{"compound": "ZrTi₂Bi", "space_group": "Cmcm, No. 63", "method": "DFT-r2SCAN", "density [g/cm³]": 8.10, "energy above competing phases [meV/atom]": 86, "cohesive energy [eV/atom]": 4.57, "states at Fermi level [per eV per atom]": 1.05}
{"compound": "Cu₂CoO₅", "space_group": "C2/c, No. 15", "method": "DFT-r2SCAN", "largest atomic moment [μB]": 0.83, "magnetisation [T]": 0.00, "lead of parallel spins over the best other order [meV per magnetic atom]": -23}
{"compound": "ThMnAl", "space_group": "Imma, No. 74", "system": "(121)-oriented surface", "method": "PET-MAD, on structures that it relaxed and DFT didn't", "remark": "on (121), next to Mn and Th", "barrier to splitting gaseous CH4 by a learned potential, which relaxed the structures [eV]": 0.184, "barrier to splitting adsorbed CH4 by a learned potential, which relaxed the structures [eV]": 0.51, "transition-state energy for splitting CH4 by a learned potential, which relaxed the structures [eV]": 0.18, "energy of CH4's fragments side by side by a learned potential, which relaxed the structures [eV]": -0.91}
{"compound": "alpha-BiNbO₄", "method": "r2SCAN+rVV10", "remark": "with most of the surface rearranged", "elongation of the equilibrium shape": 1.03, "flatness of the equilibrium shape": 1, "share of the equilibrium shape on its main form of face [%]": 53, "mean surface energy of the equilibrium shape [J/m²]": 0.91, "formation energy of a 5 nm particle [eV per atom]": -2.253, "sphericity of the equilibrium shape": 0.93}